Computed values

When RbLi6TaO6 (R-3m) is calculated with r2SCAN, the m$_n$* parallel to the (001) plane is 3.6 mₑ and the m$_e$*[001] is 3.1 mₑ.

When TcBr4 (P2/c) is calculated with r2SCAN+rVV10, the m$_e$*[001] is 1.1 mₑ, the electron effective mass along [010] is 13 mₑ and the effective mass of electrons normal to the (100) plane is 22 mₑ.

When RaCuTe$_2$O$_7$ (Ama2, orthorhombic) is calculated with r2SCAN, the electron effective mass along a is 1.2 mₑ and the m$_e$*[001] is 1.9 mₑ.

When K3NaSi4 (P21/c) is calculated with r2SCAN, the electron effective mass along [010] is 0.54 mₑ, the electron mass in a direction 2° away from the perpendicular to the b–c plane is 0.78 mₑ and the effective mass of electrons at an angle of 2° to the crystallographic c axis is 2.0 mₑ.

When WO3 (P21/c) is measured, the electron mass is 0.9 m_e (298 K, approximate value). When WO$_3$ (Pbcm, orthorhombic) is calculated with r2SCAN, the m$_e$*[001] is 0.23 mₑ, the electron effective mass along [010] is 0.33 mₑ and the electron effective mass along a is 23 mₑ.

When CsK$_2$TeCl (Cmcm, orthorhombic) is calculated with r2SCAN+rVV10, the electron effective mass along [010] is 0.36 mₑ, the m$_e$*[001] is 0.37 mₑ and the electron effective mass along a is 0.39 mₑ.

When GaH$_2$P$_3$O$_{10}$ (P2$_1$/c, monoclinic) is calculated with r2SCAN, the electron effective mass along [010] is 0.53 mₑ, the electron effective mass at 6° from the a axis is 0.54 mₑ and the electron effective mass m$_e$* at 6° from the (001) normal is 0.58 mₑ.

We ran r2SCAN+U on CdCoF$_6$ (R$\bar{3}$, rhombohedral) and found that its m$_n$* parallel to the (001) plane is 24 mₑ.

When Rb$_2$GdYTe$_4$ (P$\bar{3}$m1, trigonal) is calculated with r2SCAN+rVV10, the m$_n$* parallel to the (001) plane is 0.57 mₑ and the m$_e$*[001] is 0.76 mₑ.

We ran r2SCAN on Mg$_2$VO$_3$(PO$_4$) (Cm, monoclinic) and found that its electron effective mass along [010] is 8.5 mₑ, its electron effective mass m$_e$* at 24° from the (001) normal is 11 mₑ and its effective electron mass at 8° to the [10$\bar{1}$] direction is 14 mₑ.

When CsCaP$_3$O$_9$ (Pnma, orthorhombic) is calculated with r2SCAN, the electron effective mass along [010] is 0.55 mₑ, the m$_e$*[001] is 0.57 mₑ and the electron effective mass along a is 0.57 mₑ.

When Tl3AcNp2Te6 (C2/m) is calculated with r2SCAN+rVV10, the electron effective mass along [010] is 0.93 mₑ, the electron effective mass at 3° from the a axis is 1.1 mₑ and the electron effective mass m$_e$* at 3° from the (001) normal is 2.4 mₑ.

We ran r2SCAN on LiSeH (Ama2) and found that its electron effective mass along [010] is 0.39 mₑ, its m$_e$*[001] is 0.42 mₑ and its electron effective mass along a is 0.72 mₑ.

When SrGd$_2$O$_4$ (Pnma, orthorhombic) is calculated with r2SCAN, the electron effective mass along [010] is 0.68 mₑ, the m$_e$*[001] is 1.3 mₑ and the electron effective mass along a is 1.6 mₑ.

When C$_{11}$H$_{14}$O$_3$ (P1, triclinic) is calculated with r2SCAN+rVV10, the electron effective mass at 2° from the a axis is 0.85 mₑ, the effective electron mass at 25° to the [1$\bar{1}$$\bar{1}$] direction is 4.0 mₑ and the electron effective mass m$_e$* at 15° from the (001) normal is 6.7 mₑ.

When FeAlW2O8 (P-1) is calculated with r2SCAN+U, the effective electron mass at 13° to the [11$\bar{1}$] direction is 18 mₑ and the effective electron mass at 27° to the [1$\bar{1}$1] direction is 25 mₑ.